{"formula": "ScPtGe", "sg": "P63mc", "xc": "DFT (r2SCAN)", "Bader volume averaged over Sc sites [Å3]": 10.6, "Bader volume averaged over Pt sites [Å3]": 24.6, "Bader volume averaged over Ge sites [Å3]": 17.2}
{"formula": "TcCrF6", "sg": "C2/m, No. 12", "xc": "r²SCAN+U", "Bader volume averaged over Cr sites [Å3]": 7.7, "Bader volume averaged over Tc sites [Å3]": 12.2, "Bader volume averaged over F sites [Å3]": 14.1}
{"formula": "ZnPtSr3", "sg": "P2_1/m, No. 11", "xc": "DFT (r2SCAN)", "Bader volume averaged over Sr sites [Å3]": 27.2, "Bader volume averaged over Pt sites [Å3]": 46.2, "Bader volume averaged over Zn sites [Å3]": 43.5}
{"formula": "NpInCuSe3", "sg": "Cmcm, No. 63", "xc": "r²SCAN+rVV10", "Bader volume averaged over Cu sites [Å3]": 14.1, "Bader volume averaged over In sites [Å3]": 27.4, "Bader volume averaged over Np sites [Å3]": 19.8, "Bader volume averaged over Se sites [Å3]": 30.0}
{"formula": "NiCuRb2O4", "sg": "Fdd2, No. 43", "xc": "r²SCAN+U", "Bader volume averaged over Rb sites [Å3]": 30.0, "Bader volume averaged over Cu sites [Å3]": 10.4, "Bader volume averaged over Ni sites [Å3]": 13.8, "Bader volume averaged over O sites [Å3]": 18.1}
{"formula": "jokokuite (MnSO4·5H2O)", "xc": "r²SCAN+U+rVV10", "Bader volume averaged over Mn sites [Å3]": 10.0, "Bader volume averaged over H sites [Å3]": 1.8, "Bader volume averaged over S sites [Å3]": 3.6, "Bader volume averaged over O sites [Å3]": 16.8}
{"formula": "NiCaO3", "sg": "P6_3mc, No. 186", "xc": "r²SCAN+U", "Bader volume averaged over Ca sites [Å3]": 12.4, "Bader volume averaged over Ni sites [Å3]": 6.4, "Bader volume averaged over O sites [Å3]": 12.4}
{"formula": "TlIF", "sg": "P2_1/c, No. 14", "xc": "r²SCAN+rVV10", "Bader volume averaged over Tl sites [Å3]": 30.0, "Bader volume averaged over I sites [Å3]": 38.9, "Bader volume averaged over F sites [Å3]": 15.0}
{"formula": "KAgP2O6", "sg": "P21/c", "xc": "DFT (r2SCAN)", "Bader volume averaged over K sites [Å3]": 19.9, "Bader volume averaged over Ag sites [Å3]": 21.0, "Bader volume averaged over P sites [Å3]": 3.0, "Bader volume averaged over O sites [Å3]": 16.3}
{"formula": "CuPdEuP2", "sg": "I-4m2, No. 119", "xc": "DFT (r2SCAN)", "Bader volume averaged over Eu sites [Å3]": 17.6, "Bader volume averaged over Pd sites [Å3]": 17.1, "Bader volume averaged over Cu sites [Å3]": 12.3, "Bader volume averaged over P sites [Å3]": 17.8}
{"formula": "Cs3Sr(BO3)2", "sg": "P-3m1", "xc": "DFT (r2SCAN)", "Bader volume averaged over Cs sites [Å3]": 34.5, "Bader volume averaged over Sr sites [Å3]": 17.0, "Bader volume averaged over B sites [Å3]": 1.7, "Bader volume averaged over O sites [Å3]": 17.9}
{"formula": "MgSrBaAsP", "sg": "Cmc2_1, No. 36", "xc": "r²SCAN+rVV10", "Bader volume averaged over Ba sites [Å3]": 28.8, "Bader volume averaged over Sr sites [Å3]": 21.4, "Bader volume averaged over Mg sites [Å3]": 7.3, "Bader volume averaged over As sites [Å3]": 48.8, "Bader volume averaged over P sites [Å3]": 39.8}
{"formula": "GaSr6Si2", "sg": "Immm, No. 71", "xc": "DFT (r2SCAN)", "Bader volume averaged over Sr sites [Å3]": 26.1, "Bader volume averaged over Ga sites [Å3]": 62.5, "Bader volume averaged over Si sites [Å3]": 44.4}
{"formula": "UTl8Se6", "sg": "R-3, No. 148", "xc": "r²SCAN+rVV10", "Bader volume averaged over Tl sites [Å3]": 32.5, "Bader volume averaged over U sites [Å3]": 21.5, "Bader volume averaged over Se sites [Å3]": 32.0}
{"formula": "Be2ZnS3", "sg": "Fdd2, No. 43", "xc": "DFT (r2SCAN)", "Bader volume averaged over Zn sites [Å3]": 12.5, "Bader volume averaged over Be sites [Å3]": 2.0, "Bader volume averaged over S sites [Å3]": 26.5}
{"formula": "Co9GdSi2", "sg": "I4_1/amd, No. 141", "xc": "DFT (r2SCAN)", "Bader volume averaged over Gd sites [Å3]": 15.9, "Bader volume averaged over Co sites [Å3]": 12.0, "Bader volume averaged over Si sites [Å3]": 11.5}
{"formula": "LaCaBa2Se4", "sg": "P2/m, No. 10", "xc": "r²SCAN+rVV10", "Bader volume averaged over Ba sites [Å3]": 28.0, "Bader volume averaged over Ca sites [Å3]": 14.6, "Bader volume averaged over La sites [Å3]": 23.3, "Bader volume averaged over Se sites [Å3]": 38.5}
{"formula": "ordered TiGa0.5Al1.5", "sg": "Cmmm, No. 65", "xc": "DFT (r2SCAN)", "Bader volume averaged over Ti sites [Å3]": 12.1, "Bader volume averaged over Ga sites [Å3]": 20.2, "Bader volume averaged over Al sites [Å3]": 16.5}
{"formula": "Th3CeBa4As8", "sg": "R-3m, No. 166", "xc": "r²SCAN+rVV10", "Bader volume averaged over Ba sites [Å3]": 28.4, "Bader volume averaged over Ce sites [Å3]": 21.3, "Bader volume averaged over Th sites [Å3]": 23.8, "Bader volume averaged over As sites [Å3]": 37.0}
{"formula": "PtRh6Fe", "sg": "P-6m2, No. 187", "xc": "DFT (r2SCAN)", "Bader volume averaged over Fe sites [Å3]": 10.1, "Bader volume averaged over Rh sites [Å3]": 14.2, "Bader volume averaged over Pt sites [Å3]": 15.5}
{"formula": "Zn4CuRu", "sg": "Cmmm, No. 65", "xc": "DFT (r2SCAN)", "Bader volume averaged over Ru sites [Å3]": 18.9, "Bader volume averaged over Cu sites [Å3]": 13.6, "Bader volume averaged over Zn sites [Å3]": 16.1}
{"formula": "Sc4ZnC2Bi", "sg": "P-6m2", "xc": "DFT (r2SCAN)", "Bader volume averaged over Sc sites [Å3]": 11.1, "Bader volume averaged over Zn sites [Å3]": 28.4, "Bader volume averaged over C sites [Å3]": 18.6, "Bader volume averaged over Bi sites [Å3]": 33.4}
{"formula": "Al2InZr2", "sg": "P4/mbm, No. 127", "xc": "DFT (r2SCAN)", "Bader volume averaged over Zr sites [Å3]": 17.5, "Bader volume averaged over In sites [Å3]": 26.4, "Bader volume averaged over Al sites [Å3]": 17.9}
{"formula": "CaTiSnP3O12", "sg": "R3c, No. 161", "xc": "r²SCAN+U", "Bader volume averaged over Ca sites [Å3]": 13.4, "Bader volume averaged over Ti sites [Å3]": 8.1, "Bader volume averaged over Sn sites [Å3]": 9.6, "Bader volume averaged over P sites [Å3]": 2.8, "Bader volume averaged over O sites [Å3]": 16.4}
{"formula": "PdNiLa3", "sg": "C2/m, No. 12", "xc": "DFT (r2SCAN)", "Bader volume averaged over La sites [Å3]": 28.1, "Bader volume averaged over Ni sites [Å3]": 21.4, "Bader volume averaged over Pd sites [Å3]": 31.0}
{"formula": "GaSrBaGeN", "sg": "P2_1/m, No. 11", "xc": "r²SCAN+rVV10", "Bader volume averaged over Ba sites [Å3]": 27.2, "Bader volume averaged over Sr sites [Å3]": 20.6, "Bader volume averaged over Ga sites [Å3]": 19.3, "Bader volume averaged over Ge sites [Å3]": 37.5, "Bader volume averaged over N sites [Å3]": 19.1}
{"formula": "LaPd4Te2", "sg": "P42/mnm", "xc": "DFT (r2SCAN)", "Bader volume averaged over La sites [Å3]": 22.0, "Bader volume averaged over Pd sites [Å3]": 18.1, "Bader volume averaged over Te sites [Å3]": 23.8}
{"formula": "FeCu5Cl12", "sg": "P-1, No. 2", "xc": "r²SCAN+U+rVV10", "Bader volume averaged over Cu sites [Å3]": 10.8, "Bader volume averaged over Fe sites [Å3]": 10.8, "Bader volume averaged over Cl sites [Å3]": 26.2}
{"formula": "C2H14CuF8N2O4V2", "sg": "P-1", "xc": "r²SCAN+U+rVV10", "Bader volume averaged over N sites [Å3]": 11.8, "Bader volume averaged over H sites [Å3]": 3.1, "Bader volume averaged over Cu sites [Å3]": 9.0, "Bader volume averaged over V sites [Å3]": 7.2, "Bader volume averaged over C sites [Å3]": 8.0, "Bader volume averaged over O sites [Å3]": 16.9}
{"formula": "ZnPdCe", "sg": "P-62m, No. 189", "xc": "DFT (r2SCAN)", "Bader volume averaged over Ce sites [Å3]": 21.3, "Bader volume averaged over Pd sites [Å3]": 23.6, "Bader volume averaged over Zn sites [Å3]": 18.0}
{"formula": "Al5PtIrLa", "sg": "Imm2, No. 44", "xc": "DFT (r2SCAN)", "Bader volume averaged over La sites [Å3]": 22.7, "Bader volume averaged over Ir sites [Å3]": 38.8, "Bader volume averaged over Pt sites [Å3]": 37.3, "Bader volume averaged over Al sites [Å3]": 10.1}
{"formula": "NbTiHf2O", "sg": "P4/mmm, No. 123", "xc": "DFT (r2SCAN)", "Bader volume averaged over Hf sites [Å3]": 17.3, "Bader volume averaged over Ti sites [Å3]": 13.0, "Bader volume averaged over Nb sites [Å3]": 25.0, "Bader volume averaged over O sites [Å3]": 9.7}